Computed values

compound	case	functional	remark	result
clean W(110) surface	reaction Mo(NMe2)4 → Mo(NMe2)3* + NMe2* (Mo(NMe2)4 = tetrakis(dimethylamido)molybdenum) at a full inhibitor layer of aniline (bound by aniline → C6H6N* + ½ H2; 2.7 per nm²), 1.48 nm² cell	r2SCAN+rVV10	not checked against measurements; from a constrained structure, not a true saddle; its electronic state is in doubt	ΔETS (vs. separated reactants) 3.26 eV; activation barrier from the adsorbed state 4.07 eV; transition-state energy difference between the inhibited and uninhibited surfaces (inhibited − uninhibited, each at its best site) 8.07 eV
clean Ru(0001) surface	reaction [C4H10O3Si]H* + HfCp(NMe2)3 → [C4H10O3Si]Hf(C5H5)(NMe2)2* + HNMe2 (HfCp(NMe2)3 = (cyclopentadienyl)tris(dimethylamido)hafnium) at a full inhibitor layer of butyltrihydroxysilane (bound by Si(nBu)(OH)3 → SiC4H11O3* + ½ H2; 5.1 per nm²), less one molecule per cell,, 1.57 nm² cell	r2SCAN+rVV10	not checked against measurements; an unconfirmed saddle; the reference layer relaxed to a lower form	ΔETS (vs. separated reactants) 0.80 eV; activation barrier from the adsorbed state 1.53 eV
TiN(111), with a full layer of O in the places of the next N, and H on one O in three, carrying the product of O-H* + Ru(dmbd)(CO)3 → O-Ru(CO)3(dmbd·H)*	reaction Ru(CO)3(dmbd·H)* + H2 → Ru(CO)2(dmbd·H)(H2)* + CO, 0.93 nm² cell	optB88-vdW//r2SCAN+rVV10	not checked against measurements	ΔETS (vs. separated reactants) 0.44 eV; E(separated products) − E(separated reactants) 0.73 eV
clean Cu(111) surface	reaction Hf(NMe2)4 → C8H23HfN4* + H* (by C-H scission; Hf(NMe2)4 = tetrakis(dimethylamido)hafnium) at a full inhibitor layer of butanoic acid (bound by nPrCOOH → C4H7O2* + ½ H2; 6.1 per nm²), less one molecule per cell,, 1.48 nm² cell	r2SCAN+rVV10	not checked against measurements; an unconfirmed saddle; the inhibitors move aside, over an unknown barrier	ΔETS (vs. separated reactants) 1.65 eV; activation barrier from the adsorbed state 2.27 eV
amorphous Al2O3 with 7.2 OH per nm² after the reaction O-H* + CoCp2 → O-Co(C5H5)* + CpH	reaction Co(C5H5)* + H2 → CoH* + CpH, 1.11 nm² cell	optB88-vdW//r2SCAN+rVV10	not checked against measurements; a spin crossing wasn't calculated; its electronic state is in doubt; one patch of a glass that a learned potential made; the precursor's own reaction is doubtful; the reference surface isn't in its lowest form; the reference surface relaxed to a lower form; the slab has a lower form; the surface rearranged as it relaxed	ΔETS (vs. separated reactants) 0.22 eV
amorphous SiO2 surface with an OH density of 4.1 nm⁻²	reaction [C8H17O3P]H* + Ru(EtCp)2 → [C8H17O3P]Ru(EtCp)* + EtCpH (Ru(EtCp)2 = bis(ethylcyclopentadienyl)ruthenium) at a full inhibitor layer of octylphosphonic acid (bound by OctPO3H2 + OH* → PC8H18O3* + H2O; 4.1 per nm²), less one molecule per cell,, 1.45 nm² cell	rev-vdW-DF2//r2SCAN+rVV10	not checked against measurements; a higher saddle may lie on the way; from a constrained structure, not a true saddle; one patch of a glass that a learned potential made; the reference layer relaxed to a lower form; the slab has a lower form	ΔETS (vs. separated reactants) 2.43 eV; activation barrier from the adsorbed state 3.12 eV
amorphous HfO2 surface with an OH density of 6.7 nm⁻²	reaction Hf(NMe2)4 → HfC8H24N4(H)* (in which the surface's O-H bond parts, with what it took from the surface in brackets; Hf(NMe2)4 = tetrakis(dimethylamido)hafnium) at a full inhibitor layer of dichlorodimethylsilane (bound by SiMe2Cl2 + H* → SiC2H6Cl* + HCl; 3.3 per nm²), 1.19 nm² cell	r2SCAN+rVV10	not checked against measurements; one patch of a glass that a learned potential made	ΔETS (vs. separated reactants) 0.07 eV; activation barrier from the adsorbed state 0.82 eV; reaction energy with the products still adsorbed, referenced to the separated reactants -0.44 eV
bare Mo(110)	reaction [C4H11O3Si]H* + MoO2Cl2 → [C4H11O3Si]MoO2Cl* + HCl at a full inhibitor layer of butyltrihydroxysilane (bound by Si(nBu)(OH)3 → SiC4H11O3* + ½ H2; 5.2 per nm²), 1.54 nm² cell	r2SCAN+rVV10	not checked against measurements; from a constrained structure, not a true saddle; the reference layer relaxed to a lower form; the top may be a constrained point on the way into the layer	ΔETS (vs. separated reactants) 0.52 eV
a-Si3N4 surface bearing 4.3 NH2 groups and 4.3 NH groups per nm²	reaction [C8H17O3P]H* + Ru(EtCp)2 → [C8H17O3P]Ru(EtCp)* + EtCpH (Ru(EtCp)2 = bis(ethylcyclopentadienyl)ruthenium) at a full inhibitor layer of octylphosphonic acid (bound by OctPO3H2 + NH2* → PC8H18O3* + NH3; 4.3 per nm²), less one molecule per cell,, 1.16 nm² cell	r2SCAN+rVV10	not checked against measurements; from a constrained structure, not a true saddle; its edge-sharing tetrahedra may be unusually reactive; one patch of a glass that a learned potential made; the reference layer relaxed to a lower form; the slab has a lower form	ΔETS (vs. separated reactants) 1.25 eV; activation barrier from the adsorbed state 1.85 eV